Simulation summary

We ran r²SCAN+rVV10 on Li2TlAlSe4 (#82) and found that its electron DOS effective mass is 0.36 m₀, its conduction band effective density of states Nc at 300 K is 5.3e+18 cm^-3, its gap to the next-higher conduction band is 1.79 eV, its hole effective mass is 1.1 m₀, its density of states effective mass of holes is 4.3 m₀ and its Nv at 300 K is 2.2e+20 cm^-3.

We ran r2SCAN on BaPbAl4O8 (#44) and found that its electron DOS effective mass is 2.2 m₀, its conduction band effective density of states Nc at 300 K is 8.1e+19 cm^-3, its gap to the next-higher conduction band is 0.67 eV, its hole effective mass is 5.9 m₀, its density of states effective mass of holes is 9.1 m₀ and its Nv at 300 K is 6.9e+20 cm^-3.

When Ag2Mg3F8 (#12) is calculated with r2SCAN, the electron DOS effective mass is 0.59 m₀, the conduction band effective density of states Nc at 300 K is 1.1e+19 cm^-3, the gap to the next-higher conduction band is 3.47 eV, the hole effective mass is 21 m₀, the density of states effective mass of holes is 17 m₀ and the Nv at 300 K is 1.8e+21 cm^-3.

When BaCrUO6 (#5) is calculated with r²SCAN+U, the electron DOS effective mass is 4.6 m₀, the conduction band effective density of states Nc at 300 K is 2.5e+20 cm^-3, the ΔE to next CB (same spin) is 1.02 eV, the separation between Ec↑ and Ec↓ is 1.12 eV, the hole effective mass is 4.7 m₀ and the density of states effective mass of holes is 3.8 m₀.

When Cr2Se3S (#156) is calculated with r²SCAN+rVV10, the electron DOS effective mass is 5.8 m₀, the conduction band effective density of states Nc at 300 K is 3.5e+20 cm^-3, the ΔE to next CB (same spin) is 0.00 eV, the hole effective mass is 2.7 m₀, the density of states effective mass of holes is 7.3 m₀ and the Nv at 300 K is 4.9e+20 cm^-3.

We ran r²SCAN+U on Sr4MnRe2O12 (R-3m) and found that its electron DOS effective mass is 3.9 m₀, its conduction band effective density of states Nc at 300 K is 1.9e+20 cm^-3, its ΔE to next CB (same spin) is 0.01 eV, its hole effective mass is 11 m₀, its density of states effective mass of holes is 22 m₀ and its Nv at 300 K is 2.5e+21 cm^-3.

We ran r2SCAN on K2InGaF6 (R-3) and found that its electron DOS effective mass is 1.1 m₀, its conduction band effective density of states Nc at 300 K is 2.9e+19 cm^-3, its gap to the next-higher conduction band is 1.64 eV, its hole effective mass is 2.9 m₀, its density of states effective mass of holes is 10 m₀ and its Nv at 300 K is 8.4e+20 cm^-3.

When HfZrIr2As2 (Pm) is calculated with r2SCAN, the electron DOS effective mass is 0.062 m₀, the conduction band effective density of states Nc at 300 K is 3.8e+17 cm^-3, the gap to the next-higher conduction band is 1.27 eV, the hole effective mass is 0.45 m₀, the density of states effective mass of holes is 1.6 m₀ and the Nv at 300 K is 4.9e+19 cm^-3.

We ran r2SCAN on Tl2PbCu(NO2)6 (#69) and found that its electron DOS effective mass is 3.5 m₀, its conduction band effective density of states Nc at 300 K is 1.7e+20 cm^-3, its ΔE to next CB (same spin) is 0.94 eV, its separation between Ec↑ and Ec↓ is 0.81 eV, its hole effective mass is 1.4 m₀ and its density of states effective mass of holes is 1.7 m₀.

When Ru(NH3)4(HSO3)2 (#14) is calculated with r²SCAN+rVV10, the electron DOS effective mass is 0.60 m₀, the conduction band effective density of states Nc at 300 K is 1.2e+19 cm^-3, the gap to the next-higher conduction band is 0.57 eV, the density of states effective mass of holes is 34 m₀, the Nv at 300 K is 4.9e+21 cm^-3 and the E(VB) − E(VB−1) is 0.00 eV.

We ran r2SCAN on KV5Se8 (#8) and found that its electron DOS effective mass is 1.9 m₀, its conduction band effective density of states Nc at 300 K is 6.4e+19 cm^-3, its ΔE to next CB (same spin) is 0.08 eV, its separation between Ec↑ and Ec↓ is 0.49 eV, its hole effective mass is 7.4 m₀ and its density of states effective mass of holes is 6.3 m₀.

We ran r2SCAN on Ba3Si2B6O16 (#2) and found that its electron DOS effective mass is 0.62 m₀, its conduction band effective density of states Nc at 300 K is 1.2e+19 cm^-3, its gap to the next-higher conduction band is 0.32 eV, its hole effective mass is 12 m₀, its density of states effective mass of holes is 10 m₀ and its Nv at 300 K is 8.5e+20 cm^-3.

We ran r2SCAN on LaV3O9 (C2221) and found that its electron DOS effective mass is 5.8 m₀, its conduction band effective density of states Nc at 300 K is 3.5e+20 cm^-3, its gap to the next-higher conduction band is 0.00 eV, its hole effective mass is 3.4 m₀, its density of states effective mass of holes is 5.7 m₀ and its Nv at 300 K is 3.4e+20 cm^-3.

We ran r2SCAN on Ba3Pb2MgO6 (P-3m1) and found that its electron DOS effective mass is 0.80 m₀, its conduction band effective density of states Nc at 300 K is 1.8e+19 cm^-3, its gap to the next-higher conduction band is 2.22 eV, its hole effective mass is 4.4 m₀, its density of states effective mass of holes is 6.1 m₀ and its Nv at 300 K is 3.8e+20 cm^-3.

When LiGaH3 (#14) is calculated with r2SCAN, the electron DOS effective mass is 1.5 m₀, the conduction band effective density of states Nc at 300 K is 4.6e+19 cm^-3, the gap to the next-higher conduction band is 0.00 eV, the hole effective mass is 1.1 m₀, the density of states effective mass of holes is 1.3 m₀ and the Nv at 300 K is 3.7e+19 cm^-3.

We ran r²SCAN+rVV10 on Rb2CoPt2S4 (#12) and found that its electron DOS effective mass is 6.7 m₀, its conduction band effective density of states Nc at 300 K is 4.3e+20 cm^-3, its ΔE to next CB (same spin) is 0.02 eV, its hole effective mass is 6.0 m₀, its density of states effective mass of holes is 7.0 m₀ and its Nv at 300 K is 4.7e+20 cm^-3.

We ran r2SCAN on MnGa2AlS6 (#15) and found that its electron DOS effective mass is 1.7 m₀, its conduction band effective density of states Nc at 300 K is 5.5e+19 cm^-3, its ΔE to next CB (same spin) is 0.17 eV, its hole effective mass is 2.3 m₀, its density of states effective mass of holes is 2.4 m₀ and its Nv at 300 K is 9.4e+19 cm^-3.

We ran r2SCAN on Cs2Li3AlO4 (#72) and found that its electron DOS effective mass is 1.1 m₀, its conduction band effective density of states Nc at 300 K is 3e+19 cm^-3, its gap to the next-higher conduction band is 0.01 eV, its hole effective mass is 4.5 m₀, its density of states effective mass of holes is 5.7 m₀ and its Nv at 300 K is 3.4e+20 cm^-3.

When K3Pb2TaS6 (#12) is calculated with r²SCAN+rVV10, the electron DOS effective mass is 7.0 m₀, the conduction band effective density of states Nc at 300 K is 4.7e+20 cm^-3, the gap to the next-higher conduction band is 0.00 eV, the hole effective mass is 0.39 m₀, the density of states effective mass of holes is 2.5 m₀ and the Nv at 300 K is 9.7e+19 cm^-3.

When Na2Ag2MnCl6 (C2/m) is calculated with r²SCAN+U+rVV10, the electron DOS effective mass is 0.39 m₀, the conduction band effective density of states Nc at 300 K is 6.2e+18 cm^-3, the ΔE to next CB (same spin) is 0.92 eV, the hole effective mass is 2.1 m₀, the density of states effective mass of holes is 2.7 m₀ and the Nv at 300 K is 1.1e+20 cm^-3.

We ran r2SCAN on Ti(TeO3)2 (#14) and found that its electron DOS effective mass is 1.1 m₀, its conduction band effective density of states Nc at 300 K is 2.7e+19 cm^-3, its gap to the next-higher conduction band is 0.35 eV, its hole effective mass is 2.6 m₀, its density of states effective mass of holes is 3.8 m₀ and its Nv at 300 K is 1.9e+20 cm^-3.

When Ba2CaCu3F14 (C2/c) is calculated with r2SCAN, the electron DOS effective mass is 15 m₀, the conduction band effective density of states Nc at 300 K is 1.5e+21 cm^-3, the ΔE to next CB (same spin) is 0.00 eV, the density of states effective mass of holes is 17 m₀, the Nv at 300 K is 1.7e+21 cm^-3 and the E(VB) − E(VB−1) in the spin channel of the valence-band maximum is 0.00 eV.

We ran r²SCAN+rVV10 on BaPbCl4 (P4/mmm) and found that its electron DOS effective mass is 0.50 m₀, its conduction band effective density of states Nc at 300 K is 8.7e+18 cm^-3, its gap to the next-higher conduction band is 1.56 eV, its hole effective mass is 1.5 m₀, its density of states effective mass of holes is 2.3 m₀ and its Nv at 300 K is 9e+19 cm^-3.

When SrGe2O5 (#64) is calculated with r2SCAN, the electron DOS effective mass is 0.32 m₀, the conduction band effective density of states Nc at 300 K is 4.5e+18 cm^-3, the gap to the next-higher conduction band is 0.73 eV, the hole effective mass is 2.2 m₀, the density of states effective mass of holes is 3.8 m₀ and the Nv at 300 K is 1.8e+20 cm^-3.